DFT results

Calculations on TaMo6 in Fmmm with PET-MAD-S 1.6 (machine-learned potential) yield a lowest zone-centre optic mode frequency (negative when imaginary) of 58.90 cm-1.
With GGA-PBEsol, we obtain for Be2CuAlTe4 in I-42m a lowest zone-centre optic mode frequency (negative when imaginary) of 74.57 cm-1, an orientationally averaged electronic relative permittivity εr,∞ of 8.662 and a n_avg (long-wavelength limit, mean over directions) of 2.943.
With PET-MAD-S 1.6 (machine-learned potential), we obtain for PbHgS2 in I-42d a lowest zone-centre optic mode frequency (negative when imaginary) of 24.16 cm-1.
Calculations on Zr2WC2 in P4/mbm with PET-MAD-S 1.6 (machine-learned potential) yield a lowest zone-centre optic mode frequency (negative when imaginary) of 109.5 cm-1.
Calculations on Ga2PAs in P3m1 with MACE-MPA-0 (machine-learned potential) yield a lowest zone-centre optic mode frequency (negative when imaginary) of 56.53 cm-1.
Calculations on SiH8 in I-4m2 (at 1 GPa) with r2SCAN+D3(BJ) yield a lowest zone-centre optic mode frequency (negative when imaginary) of 58.26 cm-1.
With MACE-MPA-0 (machine-learned potential), we obtain for NbPd3Ge2 in P6_3/mmc a lowest zone-centre optic mode frequency (negative when imaginary) of 46.18 cm-1.
Calculations on CmCl3 in P6_3/m (+1.2% shear strain between [11-20] and [1-100]) with GGA-PBEsol yield a lowest zone-centre optic mode frequency (negative when imaginary) of 65.21 cm-1.
Calculations on Co2PtCu in P4mm with LDA yield a lowest zone-centre optic mode frequency (negative when imaginary) of 116.9 cm-1.
Calculations on Pd2FeCo in Imm2 with GGA-PBEsol yield a lowest zone-centre optic mode frequency (negative when imaginary) of -46.72 cm-1.
With PET-MAD-S 1.6 (machine-learned potential), we obtain for Pd4Ag2AlZn in P4/mmm a lowest zone-centre optic mode frequency (negative when imaginary) of 101.5 cm-1.
With PET-OMat-S (machine-learned potential), we obtain for Ca8Cu in Fm-3m a lowest zone-centre optic mode frequency (negative when imaginary) of 65.78 cm-1.
Calculations on Hg7S5SeTe in R3m with PET-OMat-S (machine-learned potential) yield a lowest zone-centre optic mode frequency (negative when imaginary) of 13.50 cm-1.
With SevenNet-l3i5 (machine-learned potential), we obtain for NiPd3Ge4 in Pm a lowest zone-centre optic mode frequency (negative when imaginary) of 68.04 cm-1.
With r2SCAN+D3(BJ), we obtain for CFN in I4mm a lowest zone-centre optic mode frequency (negative when imaginary) of 136.6 cm-1.
With GGA-PBEsol, we obtain for HfZrB2 in P4/mmm (on the lattice of HfZrC2) a lowest zone-centre optic mode frequency (negative when imaginary) of 142.2 cm-1.